DFT results

monoclinic HfO2(010) sandwiched between W(110) electrodes with 5.6 additional O atoms/nm², W vacancy (in the electrode's outer plane; nearest its centre are O at 2.0 Å, W at 2.6 Å and W at 2.6 Å) in a stack | PBEsol on r2SCAN geometries (remark: atoms' shifts narrowly missed their lab check; one small model of the interface) | initial-state W 4f core-level shift (CLS) in binding energy due to the defect for a single atom at 3.0 Å from its centre (lower in value of 2 inequivalent sites there): -0.09 eV | defect-induced initial-state W 4f binding-energy shift for one atom 3.0 Å from the defect center (higher-valued of 2 site types at that distance): 0.07 eV | defect-induced W 4f BE shift in the initial-state approximation (one atom, 3.1 Å from the defect center): -0.11 eV | initial-state W 4f core-level shift (CLS) in binding energy due to the defect for a single atom at 3.2 Å from its centre (lower in value of 2 inequivalent sites there): 0.04 eV | defect-induced initial-state W 4f binding-energy shift for one atom 3.2 Å from the defect center (higher-valued of 2 site types at that distance): 0.13 eV | defect-induced Hf 4f BE shift in the initial-state approximation (one atom, 3.2 Å from the defect center): 0.21 eV